Calculated properties

1. Y3MnAlS7 [P63, No. 173]: HSE12 net spin magnetic moment per cell 10 μ_B, highest spin magnetic moment among all atomic sites 4.486 μ_B
2. 6H-silicon carbide, Mg replacing Si (site 3 of 3), 1 out of 24: PBEsol+SOC (remark: doubtful: the moment doesn't fit the electron count, so bands are partly filled on this k-mesh) net spin magnetic moment per cell 0.625 μ_B, highest spin magnetic moment among all atomic sites 0.070 μ_B, maximum on-site orbital magnetic moment (absolute value) 0.000 μ_B